Calculated properties

crystal	case	functional	remark	result
CHC(CH)OH_ads on nickel (111)	-	rev-vdW-DF2	this method missed its lab check	formation energy (gas-phase references: CH4, H2O, H2) 3.39 eV
atomic O adsorbed on Si-terminated CoSi2(111) precovered with 5.4 SiCl per nm²	1.12 nm² cell	rev-vdW-DF2	this method missed its lab check on clean surfaces	formation energy with H2O(g) and H2(g) as reference states -0.09 eV; change in adsorbate binding energy from the clean surface (positive = weakened, negative = strengthened) 0.03 eV
BH_ads on molybdenum (110)	-	r²SCAN+rVV10//rev-vdW-DF2	the same calculation in rev-vdW-DF2 missed its lab check	formation energy with BH3(g) and H2(g) as reference states -1.80 eV
MoO(HCl)(NH)Cl* on the Mo/N-terminated β-Mo2N(001) surface	-	optB88-vdW//rev-vdW-DF2	the same calculation in rev-vdW-DF2 missed its lab check; some starts fell apart, so it may be short-lived	E_form (ref. Mo(s), HCl(g), NH3(g), H2O(g), H2(g)) -3.63 eV
cyclo[CH(SiH2)CHCHCHCH] adsorbed on Sc/Si-terminated ScSi(010) (axes c < a < b)	-	rev-vdW-DF2	this method missed its lab check; the program warned about an electronic state	formation energy (gas-phase references: SiH4, CH4, H2) 4.07 eV
F on O's site in amorphous InGaZnO4 of low density (5.24 g/cm³)	at an O site originally bonded to Zn at 2.02 Å, Zn at 2.04 Å, In at 2.22 Å, In at 2.23 Å, Fermi level at the conduction band minimum, against ½F2 and ½O2	HSE06	a learned potential made the glass; not checked against measurements; one site in one model	formation energy in charge state +1 -0.93 eV; formation energy in charge state -1 0.10 eV
CH3CH(CH3)NC(CH2)NC(CH3)CH3 adsorbed on Ni/Si-terminated NiSi(111)	-	r²SCAN+rVV10//rev-vdW-DF2	the same calculation in rev-vdW-DF2 missed its lab check	formation energy (gas-phase references: CH4, NH3, H2) 6.59 eV
CH3CO on the Al/Rh-terminated (110) surface of RhAl	-	r²SCAN+rVV10//rev-vdW-DF2	the same calculation in rev-vdW-DF2 missed its lab check	formation energy (gas-phase references: CH4, H2O, H2) 1.74 eV